DFT results

- clean ruthenium (0001) surface, reaction SiMe3(NHSiMe3) → C6H18NSi2* + H* (by C-H scission; SiMe3(NHSiMe3) = hexamethyldisilazane), 1.01 nm² cell, gas at 10 Pa: transition-state theory on r2SCAN+rVV10 (remark: this method missed its lab check on sticking probabilities; assumes that the H is carried off; with estimated vibrations) common logarithm of the net per-site reaction rate in s⁻¹ at 150 °C, competition from other reactions ignored 4.3, common logarithm of the net per-site reaction rate in s⁻¹ at 250 °C, competition from other reactions ignored 4.2, common logarithm of the net per-site reaction rate in s⁻¹ at 350 °C, competition from other reactions ignored 4.0, common logarithm of the net per-site reaction rate in s⁻¹ at 450 °C, competition from other reactions ignored 3.4
- amorphous SiO<sub>2</sub> with 4.1×10¹⁴ OH/cm², reaction [C5H9O2]* + HfCp(NMe2)3 → NMe2* + [C5H9O2]Hf(C5H5)(NMe2)2 (HfCp(NMe2)3 = (cyclopentadienyl)tris(dimethylamido)hafnium) at a full inhibitor layer of pivalic acid (bound by tBuCOOH + OH* → C5H9O2* + H2O; 2.8 per nm²), less one molecule per cell,, 1.45 nm² cell, gas at 10 Pa: transition-state theory on optB88-vdW//r2SCAN+rVV10 (remark: not checked against measurements; from a constrained structure, not a true saddle; one patch of a glass that a learned potential made; the slab has a lower form; with estimated vibrations) common logarithm of the net per-site reaction rate in s⁻¹ at 150 °C, competition from other reactions ignored -13.0, common logarithm of the net per-site reaction rate in s⁻¹ at 250 °C, competition from other reactions ignored -11.1, common logarithm of the net per-site reaction rate in s⁻¹ at 350 °C, competition from other reactions ignored -10.1
- amorphous WO<sub>3</sub> with 4.1 × 10¹⁴ OH/cm² (model of W native oxide), reaction O-H* + MoO2Cl2 → O-MoO2Cl* + HCl at a full inhibitor layer of (dimethylamino)trimethylsilane (bound by SiMe3(NMe2) + H* → SiC3H9* + C2H7N; 2.7 per nm²), less one molecule per cell,, 1.46 nm² cell, gas at 10 Pa: transition-state theory on ωB97M-V//r2SCAN+rVV10 (remark: not checked against measurements; one patch of a glass that a learned potential made; with estimated vibrations) common logarithm of the net per-site reaction rate in s⁻¹ at 250 °C, competition from other reactions ignored -8.7, common logarithm of the net per-site reaction rate in s⁻¹ at 400 °C, competition from other reactions ignored -7.0, common logarithm of the net per-site reaction rate in s⁻¹ at 550 °C, competition from other reactions ignored -5.9
- bare W(110), reaction MoF6 → MoF5* + F* at a full inhibitor layer of acetylacetone (enol) (bound by Hacac → C5H7O2* + ½ H2; 2.7 per nm²), 1.48 nm² cell, gas at 10 Pa: transition-state theory on optB88-vdW//r2SCAN+rVV10 (remark: not checked against measurements; each molecule is taken to wait as the bound ion; from a constrained structure, not a true saddle; the adsorbed precursor is ionized, so this holds only at about one per cell; the inhibitors move aside, over an unknown barrier; the product can fall back, so it assumes a further step that takes 1 s; the rate leaves out the wait in a deeper state, so may be far too fast; the top may be a constrained point on the way into the layer; with estimated vibrations) common logarithm of the net per-site reaction rate in s⁻¹ at 250 °C, competition from other reactions ignored 3.8, common logarithm of the net per-site reaction rate in s⁻¹ at 400 °C, competition from other reactions ignored 1.2, common logarithm of the net per-site reaction rate in s⁻¹ at 550 °C, competition from other reactions ignored -1.3
- hydroxylated monoclinic ZrO2(-111), with 4.5 bridging OH per nm², reaction O-H* + HfCp2Me2 → O-Hf(C5H5)Me2* + CpH (HfCp2Me2 = bis(cyclopentadienyl)dimethylhafnium), 1.33 nm² cell, gas at 10 Pa: transition-state theory on ωB97M-V//r2SCAN+rVV10 (remark: r2SCAN+rVV10 missed its lab check on sticking probabilities; a lower path may exist; includes a rearrangement of the surface; with estimated vibrations) common logarithm of the net per-site reaction rate in s⁻¹ at 150 °C, competition from other reactions ignored -0.4, common logarithm of the net per-site reaction rate in s⁻¹ at 250 °C, competition from other reactions ignored -0.8, common logarithm of the net per-site reaction rate in s⁻¹ at 350 °C, competition from other reactions ignored -1.0, common logarithm of the net per-site reaction rate in s⁻¹ at 450 °C, competition from other reactions ignored -1.1
- amorphous Si<sub>3</sub>N<sub>4</sub>, surface groups: 4.3 NH<sub>2</sub>/nm² + 4.3 NH/nm², reaction N-[C3H7Cl2Si]* + MoCl5 → N-MoCl4* + [C3H7Cl2Si]Cl at a full inhibitor layer of trichloro(propyl)silane (bound by Si(nPr)Cl3 + H* → SiC3H7Cl2* + HCl; 2.6 per nm²), less one molecule per cell,, 1.16 nm² cell, gas at 10 Pa: transition-state theory on HSE06-D3(BJ)//r2SCAN+rVV10 (remark: not checked against measurements; from a constrained structure, not a true saddle; its edge-sharing tetrahedra may be unusually reactive; one patch of a glass that a learned potential made; the separated products may be too high; the slab has a lower form; with estimated vibrations) common logarithm of the net per-site reaction rate in s⁻¹ at 250 °C, competition from other reactions ignored -18.6, common logarithm of the net per-site reaction rate in s⁻¹ at 400 °C, competition from other reactions ignored -14.9, common logarithm of the net per-site reaction rate in s⁻¹ at 550 °C, competition from other reactions ignored -12.5
- amorphous HfO<sub>2</sub> with 6.7×10¹⁴ OH/cm², reaction O-H* + HfCp(NMe2)3 → O-Hf(C5H5)(NMe2)2* + HNMe2 (HfCp(NMe2)3 = (cyclopentadienyl)tris(dimethylamido)hafnium) at a full inhibitor layer of pivalic acid (bound by tBuCOOH + OH* → C5H9O2* + H2O; 3.3 per nm²), 1.19 nm² cell, gas at 10 Pa: transition-state theory on r2SCAN+rVV10 (remark: not checked against measurements; a surface atom is drawn up, over an unknown barrier; an unconfirmed saddle; one patch of a glass that a learned potential made; with estimated vibrations) common logarithm of the net per-site reaction rate in s⁻¹ at 150 °C, competition from other reactions ignored -31.8, common logarithm of the net per-site reaction rate in s⁻¹ at 250 °C, competition from other reactions ignored -27.1, common logarithm of the net per-site reaction rate in s⁻¹ at 350 °C, competition from other reactions ignored -23.9
- amorphous Al<sub>2</sub>O<sub>3</sub> with 7.2×10¹⁴ OH/cm², reaction C3H9OSi* + H2 → C3H10OSi + H* at a full inhibitor layer of chlorotrimethylsilane (bound by SiMe3Cl + H* → SiC3H9* + HCl; 2.7 per nm²), 1.11 nm² cell, gas at 10 Pa: transition-state theory on r2SCAN+rVV10 (remark: this method missed its lab check on layers' densities and losses; one patch of a glass that a learned potential made; other bonds change too; the slab has a lower form) common logarithm of the net per-site reaction rate in s⁻¹ at 150 °C, competition from other reactions ignored -19.6, common logarithm of the net per-site reaction rate in s⁻¹ at 250 °C, competition from other reactions ignored -14.4, common logarithm of the net per-site reaction rate in s⁻¹ at 350 °C, competition from other reactions ignored -11.3, common logarithm of the net per-site reaction rate in s⁻¹ at 450 °C, competition from other reactions ignored -9.3